{"formula": "Y5Ir4Au", "sg": "P4/mmm, tetragonal", "xc": "r²SCAN", "reflectivity at 450 nm [%]": 34, "reflectivity at 550 nm [%]": 49, "reflectivity at 633 nm [%]": 67, "reflectivity at 650 nm [%]": 69}
{"formula": "ThAl2", "sg": "Fd-3m, cubic", "xc": "r²SCAN", "reflectivity at 450 nm [%]": 63, "reflectivity at 550 nm [%]": 68, "reflectivity at 633 nm [%]": 68, "reflectivity at 650 nm [%]": 68}
{"formula": "Mg16InAl12", "sg": "I-43m", "xc": "r²SCAN", "reflectivity at 450 nm [%]": 87, "reflectivity at 550 nm [%]": 87, "reflectivity at 633 nm [%]": 86, "reflectivity at 650 nm [%]": 85}
{"formula": "Sc2MgMn", "sg": "P4/mmm", "xc": "r²SCAN", "reflectivity at 450 nm [%]": 46, "reflectivity at 550 nm [%]": 46, "reflectivity at 633 nm [%]": 53, "reflectivity at 650 nm [%]": 54}
{"formula": "Ba2PtAg", "sg": "Amm2, orthorhombic", "xc": "r²SCAN", "reflectivity at 450 nm [%]": 40, "reflectivity at 550 nm [%]": 38, "reflectivity at 633 nm [%]": 44, "reflectivity at 650 nm [%]": 45}
{"formula": "Mg2CuIn", "sg": "P63/mmc", "xc": "r²SCAN", "reflectivity at 450 nm [%]": 77, "reflectivity at 550 nm [%]": 75, "reflectivity at 633 nm [%]": 69, "reflectivity at 650 nm [%]": 69}
{"formula": "TiTaMn2", "sg": "P4/mmm", "xc": "r²SCAN", "reflectivity at 450 nm [%]": 58, "reflectivity at 550 nm [%]": 56, "reflectivity at 633 nm [%]": 53, "reflectivity at 650 nm [%]": 52}
{"formula": "Ba6Ag5Ga", "sg": "Immm, orthorhombic", "xc": "r²SCAN", "reflectivity at 450 nm [%]": 50, "reflectivity at 550 nm [%]": 36, "reflectivity at 633 nm [%]": 29, "reflectivity at 650 nm [%]": 31}
{"formula": "Nb2Au", "sg": "Fmmm", "xc": "r²SCAN", "reflectivity at 450 nm [%]": 58, "reflectivity at 550 nm [%]": 59, "reflectivity at 633 nm [%]": 64, "reflectivity at 650 nm [%]": 64}
{"formula": "IrAg2Ga8", "sg": "C2/m", "xc": "r²SCAN", "reflectivity at 450 nm [%]": 66, "reflectivity at 550 nm [%]": 67, "reflectivity at 633 nm [%]": 65, "reflectivity at 650 nm [%]": 64}
{"formula": "Ti4CoCu", "sg": "P4/mmm, tetragonal", "xc": "r²SCAN", "reflectivity at 450 nm [%]": 53, "reflectivity at 550 nm [%]": 61, "reflectivity at 633 nm [%]": 59, "reflectivity at 650 nm [%]": 58}
{"formula": "Zr3PbO", "sg": "Cmcm", "xc": "r²SCAN", "reflectivity at 450 nm [%]": 46, "reflectivity at 550 nm [%]": 51, "reflectivity at 633 nm [%]": 51, "reflectivity at 650 nm [%]": 51}
{"formula": "PtAuGe3", "sg": "C2/m, monoclinic", "xc": "r²SCAN", "reflectivity at 450 nm [%]": 58, "reflectivity at 550 nm [%]": 60, "reflectivity at 633 nm [%]": 61, "reflectivity at 650 nm [%]": 61}
{"formula": "Sc2Zn3Al3", "sg": "Amm2, orthorhombic", "xc": "r²SCAN", "reflectivity at 450 nm [%]": 53, "reflectivity at 550 nm [%]": 60, "reflectivity at 633 nm [%]": 59, "reflectivity at 650 nm [%]": 60}
{"formula": "Sr2MgNbO6", "sg": "Fm-3m", "xc": "r²SCAN", "reflectivity at 450 nm [%]": 10, "reflectivity at 550 nm [%]": 7, "reflectivity at 633 nm [%]": 4, "reflectivity at 650 nm [%]": 4}
{"formula": "SrAu", "sg": "Pnma, orthorhombic", "xc": "r²SCAN", "reflectivity at 450 nm [%]": 37, "reflectivity at 550 nm [%]": 49, "reflectivity at 633 nm [%]": 64, "reflectivity at 650 nm [%]": 64}
{"formula": "Sr3Rh4Sb4", "sg": "I-43m, cubic", "xc": "r²SCAN", "reflectivity at 450 nm [%]": 43, "reflectivity at 550 nm [%]": 45, "reflectivity at 633 nm [%]": 42, "reflectivity at 650 nm [%]": 43}
{"formula": "Ti2TaSn", "sg": "Cmcm, orthorhombic", "xc": "r²SCAN", "reflectivity at 450 nm [%]": 46, "reflectivity at 550 nm [%]": 50, "reflectivity at 633 nm [%]": 52, "reflectivity at 650 nm [%]": 52}
{"formula": "LuAlSi", "sg": "Cmcm, orthorhombic", "xc": "r²SCAN", "reflectivity at 450 nm [%]": 54, "reflectivity at 550 nm [%]": 52, "reflectivity at 633 nm [%]": 56, "reflectivity at 650 nm [%]": 56}
{"formula": "BaAg2As2", "sg": "I4/mmm, tetragonal", "xc": "r²SCAN", "reflectivity at 450 nm [%]": 38, "reflectivity at 550 nm [%]": 44, "reflectivity at 633 nm [%]": 46, "reflectivity at 650 nm [%]": 45}
{"formula": "CaMg4Ga", "sg": "Pmma, orthorhombic", "xc": "r²SCAN", "reflectivity at 450 nm [%]": 76, "reflectivity at 550 nm [%]": 73, "reflectivity at 633 nm [%]": 74, "reflectivity at 650 nm [%]": 73}
{"formula": "Ba3Sn9Bi2", "sg": "Immm", "xc": "r²SCAN", "reflectivity at 450 nm [%]": 65, "reflectivity at 550 nm [%]": 64, "reflectivity at 633 nm [%]": 64, "reflectivity at 650 nm [%]": 64}
{"formula": "Mg2Pt4In3", "sg": "Cmce, orthorhombic", "xc": "r²SCAN", "reflectivity at 450 nm [%]": 52, "reflectivity at 550 nm [%]": 61, "reflectivity at 633 nm [%]": 65, "reflectivity at 650 nm [%]": 67}
{"formula": "Ca4Rh2Ag", "sg": "I4/mmm, tetragonal", "xc": "r²SCAN", "reflectivity at 450 nm [%]": 46, "reflectivity at 550 nm [%]": 54, "reflectivity at 633 nm [%]": 57, "reflectivity at 650 nm [%]": 58}
{"formula": "ScMgRhIn3", "sg": "Pmma, orthorhombic", "xc": "r²SCAN", "reflectivity at 450 nm [%]": 57, "reflectivity at 550 nm [%]": 59, "reflectivity at 633 nm [%]": 61, "reflectivity at 650 nm [%]": 61}
{"formula": "NiTi6N3", "sg": "P2_1/m, monoclinic", "xc": "r²SCAN", "reflectivity at 450 nm [%]": 48, "reflectivity at 550 nm [%]": 51, "reflectivity at 633 nm [%]": 52, "reflectivity at 650 nm [%]": 52}
{"formula": "BaPdAuZn", "sg": "R3m, rhombohedral", "xc": "r²SCAN", "reflectivity at 450 nm [%]": 42, "reflectivity at 550 nm [%]": 53, "reflectivity at 633 nm [%]": 59, "reflectivity at 650 nm [%]": 60}
{"formula": "NiTi2S4", "sg": "Fd-3m", "xc": "r²SCAN", "reflectivity at 450 nm [%]": 38, "reflectivity at 550 nm [%]": 32, "reflectivity at 633 nm [%]": 50, "reflectivity at 650 nm [%]": 54}
{"formula": "NiIr4", "sg": "I4/m, tetragonal", "xc": "r²SCAN", "reflectivity at 450 nm [%]": 74, "reflectivity at 550 nm [%]": 75, "reflectivity at 633 nm [%]": 76, "reflectivity at 650 nm [%]": 76}
{"formula": "Mg3In", "sg": "P6_3/mmc, hexagonal", "xc": "r²SCAN", "reflectivity at 450 nm [%]": 85, "reflectivity at 550 nm [%]": 83, "reflectivity at 633 nm [%]": 82, "reflectivity at 650 nm [%]": 82}
{"formula": "La12Ni6Te", "sg": "Im-3, cubic", "xc": "r²SCAN", "reflectivity at 450 nm [%]": 49, "reflectivity at 550 nm [%]": 54, "reflectivity at 633 nm [%]": 55, "reflectivity at 650 nm [%]": 55}
{"formula": "RhAg2Zn5", "sg": "I4/mmm, tetragonal", "xc": "r²SCAN", "reflectivity at 450 nm [%]": 51, "reflectivity at 550 nm [%]": 54, "reflectivity at 633 nm [%]": 66, "reflectivity at 650 nm [%]": 67}